With PBE, we obtain for the (110) surface of La1 O1 S1 [Cmce, No. 64] (5.4 Å film) a mean nearest-neighbor separation of 2.166 Å, a slab thickness between the outermost nuclei of 4.537 Å and a minimum interatomic distance of 2.124 Å. Calculations on the (010) surface of ordered Ta0.5Nb0.5P [Pc, No. 7] (14.1 Å film) with PBEsol yield a mean nearest-neighbor separation of 2.475 Å, a slab thickness between the outermost nuclei of 13.10 Å and a minimum interatomic distance of 2.363 Å. Calculations on the (10-10) surface of In3 Ni2 [P-3m1, No. 164] (7.5 Å film) with PBEsol yield a mean nearest-neighbor separation of 2.531 Å, a slab thickness between the outermost nuclei of 6.255 Å and a minimum interatomic distance of 2.456 Å. Calculations on the (11-20) surface of In2 N1 P1 [R3m, No. 160] (3.8 Å film) with PBEsol yield a mean nearest-neighbor separation of 2.176 Å, a slab thickness between the outermost nuclei of 2.914 Å and a minimum interatomic distance of 2.066 Å. With PBE, we obtain for the (001) surface of Mg1 O3 Si1 [Pnma, No. 62] (4.8 Å film) a mean nearest-neighbor separation of 1.783 Å, a slab thickness between the outermost nuclei of 4.110 Å and a minimum interatomic distance of 1.661 Å. Calculations on the (10-10) surface of Ge1 Pd1 Ti1 [P-62m, No. 189] (9.6 Å film) with PBE yield a mean nearest-neighbor separation of 2.568 Å, a slab thickness between the outermost nuclei of 8.283 Å and a minimum interatomic distance of 2.452 Å. With PBEsol, we obtain for the (010) surface of ordered ZnS0.5Se0.5 [Pmc21, No. 26] (6.7 Å film) a mean nearest-neighbor separation of 2.329 Å, a slab thickness between the outermost nuclei of 4.899 Å and a minimum interatomic distance of 2.298 Å. Calculations on the (100) surface of MnP-type NiSi (10.1 Å film) with LDA yield a mean nearest-neighbor separation of 2.247 Å, a slab thickness between the outermost nuclei of 9.157 Å and a minimum interatomic distance of 2.211 Å. Calculations on the (001) surface of O5 Sn2 Zn1 [Cmcm, No. 63] (10.4 Å film) with PBE yield a mean nearest-neighbor separation of 2.005 Å, a slab thickness between the outermost nuclei of 8.772 Å and a minimum interatomic distance of 1.903 Å. With PBEsol, we obtain for the (110) surface of CuAu-type NaBi (4.8 Å film) a mean nearest-neighbor separation of 3.198 Å, a slab thickness between the outermost nuclei of 2.657 Å and a minimum interatomic distance of 3.067 Å. With PBEsol, we obtain for a (001)-oriented film of Si2 Ta1 (about 8 Å thick, with Ge for the outermost Si) a mean nearest-neighbor separation of 2.654 Å, a height difference Δz between the highest and lowest atoms of 6.669 Å and a nearest-neighbour distance from a substitution site to the rest of the slab of 2.656 Å. With PBEsol, we obtain for the (11-20) surface of InGaSb2 [P3m1] (4.5 Å film) a mean nearest-neighbor separation of 2.647 Å, a slab thickness between the outermost nuclei of 3.021 Å and a minimum interatomic distance of 2.604 Å. With PBEsol, we obtain for the (100) surface of C1 Ge1 Mn2 Y1 [Cmcm, No. 63] (3.7 Å film) a mean nearest-neighbor separation of 2.031 Å, a slab thickness between the outermost nuclei of 2.328 Å and a minimum interatomic distance of 1.787 Å. With r2SCAN, we obtain for the (110) surface of rocksalt CdO (6.6 Å film) a mean nearest-neighbor separation of 2.260 Å, a slab thickness between the outermost nuclei of 4.858 Å and a minimum interatomic distance of 2.253 Å. With PBE, we obtain for a (10-10) film of ZnO (about 11 Å thick, with Cd for the outermost Zn) a mean nearest-neighbor separation of 1.997 Å, a height difference Δz between the highest and lowest atoms of 9.770 Å and a nearest-neighbour distance from a substitution site to the rest of the slab of 2.097 Å. With PBE, we obtain for the (010) surface of Ge1 Si1 Ta1 Ti1 [Cm, No. 8] (7.1 Å film) a mean nearest-neighbor separation of 2.521 Å, a slab thickness between the outermost nuclei of 5.690 Å and a minimum interatomic distance of 2.470 Å. With PBE, we obtain for the (110) surface of LiAg2Ga [Fm-3m] (9.0 Å film) a mean nearest-neighbor separation of 2.721 Å, a slab thickness between the outermost nuclei of 7.134 Å and a minimum interatomic distance of 2.695 Å. With PBEsol, we obtain for the (110) surface of rocksalt ScP (9.3 Å film) a mean nearest-neighbor separation of 2.584 Å, a slab thickness between the outermost nuclei of 7.691 Å and a minimum interatomic distance of 2.514 Å. Calculations on the (110) surface of monoclinic Ni3Se4 (3.5 Å film) with PBE yield a mean nearest-neighbor separation of 2.316 Å, a slab thickness between the outermost nuclei of 2.399 Å and a minimum interatomic distance of 2.308 Å. Calculations on the (110) surface of ZrSiO4 [I41/amd] (7.0 Å film) with LDA yield a mean nearest-neighbor separation of 1.716 Å, a slab thickness between the outermost nuclei of 6.502 Å and a minimum interatomic distance of 1.625 Å. Calculations on the (001) surface of PdSe2 [Pa-3] (9.4 Å film) with PBE yield a mean nearest-neighbor separation of 2.474 Å, a slab thickness between the outermost nuclei of 7.880 Å and a minimum interatomic distance of 2.401 Å. With LDA, we obtain for the (100) surface of Si3CGe2 [I-4m2] (3.6 Å film) a mean nearest-neighbor separation of 2.067 Å, a slab thickness between the outermost nuclei of 5.827 Å and a minimum interatomic distance of 1.795 Å. Calculations on the (001) surface of YCrO4 [I41/a] (8.4 Å film) with PBEsol yield a mean nearest-neighbor separation of 1.795 Å, a slab thickness between the outermost nuclei of 7.371 Å and a minimum interatomic distance of 1.669 Å. With rev-vdW-DF2, we obtain for a free-standing 2D crystal of B1 P1 [P63/mmc, No. 194] (3 layers) a mean nearest-neighbor separation of 1.855 Å, a height difference Δz between the highest and lowest atoms of 7.166 Å and an average layer-to-layer distance of 3.583 Å. With PBEsol, we obtain for the (10-10) surface of h-ZrRuP [P-62m, No. 189] (11.1 Å film) a mean nearest-neighbor separation of 2.502 Å, a slab thickness between the outermost nuclei of 9.867 Å and a minimum interatomic distance of 2.401 Å. Calculations on the (010) surface of N2 O1 Si2 [Cmc21, No. 36] (5.5 Å film) with PBE yield a mean nearest-neighbor separation of 1.640 Å, a slab thickness between the outermost nuclei of 4.246 Å and a minimum interatomic distance of 1.615 Å. Calculations on the (100) surface of Si2 Ta1 Ti1 [Cmmm, No. 65] (3.6 Å film) with PBE yield a mean nearest-neighbor separation of 2.549 Å, a slab thickness between the outermost nuclei of 1.904 Å and a minimum interatomic distance of 2.548 Å. With PBE, we obtain for a free-standing 2D crystal of ordered HfS0.75TeSe0.25 a mean nearest-neighbor separation of 2.662 Å, a height difference Δz between the highest and lowest atoms of 3.937 Å, an a of 3.806 Å, a cell parameter along the b axis of 13.20 Å, a Se–neighbour distance averaged over the 3 closest atoms of 2.675 Å and a Te–neighbour distance averaged over the 3 closest atoms of 2.904 Å. Calculations on a sheet of InGaSe2 [Cm] (1 layer) with PBE+D3(BJ) yield a mean nearest-neighbor separation of 2.535 Å, a height difference Δz between the highest and lowest atoms of 5.329 Å, an a of 3.892 Å and a cell parameter along the b axis of 20.27 Å. Calculations on the (10-10) surface of Al1 Mg1 [R-3m, No. 166] (3.5 Å film) with PBE yield a mean nearest-neighbor separation of 2.858 Å, a slab thickness between the outermost nuclei of 2.630 Å and a minimum interatomic distance of 2.838 Å. Calculations on the (010) surface of S5 Ta2 [Pmmn, No. 59] (7.5 Å film) with PBEsol yield a mean nearest-neighbor separation of 2.272 Å, a slab thickness between the outermost nuclei of 5.800 Å and a minimum interatomic distance of 2.176 Å. Calculations on the (11-20) surface of C1 Ge1 Si2 [R3m, No. 160] (6.9 Å film) with PBE yield a mean nearest-neighbor separation of 2.014 Å, a slab thickness between the outermost nuclei of 6.818 Å and a minimum interatomic distance of 1.845 Å.